RPBE//r2SCAN+rVV10 run on rearranged form of amorphous Al2O3 with OH, after adsorbing 1.8 HCl per nm², removal of one surface atom as H2O(g), 1.11 nm² cell (remark: not checked against measurements; a rebuilt layer, which a real surface needn't reach; an upper bound; one patch of a glass that a learned potential made) finished: removal energy at the easiest site found, with any ligands taken from the surface = 0.39 eV
HSE06//r2SCAN+rVV10 run on Si(111):H (one H per top Si atom) after 2.6 nm⁻² of the H is displaced by Cl, removal of one surface atom as SiCl(g), in-plane supercell area: 1.15 nm2 (remark: not checked against measurements; an upper bound) finished: removal energy at the easiest site found, with any ligands taken from the surface = 6.27 eV
RPBE//r2SCAN+rVV10 run on initially bare Al(110), after adsorbing 2.2 O per nm², removal of one surface atom as AlO(g), 0.90 nm² cell (remark: not checked against measurements; an upper bound) finished: removal energy at the easiest site found, with any ligands taken from the surface = 4.50 eV
HSE06//r2SCAN+rVV10 run on hydroxyl-terminated monoclinic HfO2(001) with 7.6 bridging OH/nm², loaded with 1.9 HCl/nm², removal of one surface atom as H2O(g), in-plane supercell area: 1.05 nm2 (remark: not checked against measurements; an upper bound) finished: removal energy at the easiest site found, with any ligands taken from the surface = 1.47 eV
RPBE//r2SCAN+rVV10 run on initially bare Cu(111), after adsorbing 6.1 S per nm², removal of one surface atom as Cu(g), 0.66 nm² cell (remark: not checked against measurements; an upper bound) finished: removal energy at the easiest site found, with any ligands taken from the surface = 3.44 eV
HSE06//r2SCAN+rVV10 run on initially bare Si0.5Ge0.5(100), with buckled dimers (p(2×2)), after adsorbing 6.5 F per nm², removal of one surface atom as SiF4(g), in-plane supercell area: 1.23 nm2 (remark: not checked against measurements; a rebuilt layer, which a real surface needn't reach; an upper bound; one random arrangement of the alloy) finished: removal energy at the easiest site found, with any ligands taken from the surface = 1.26 eV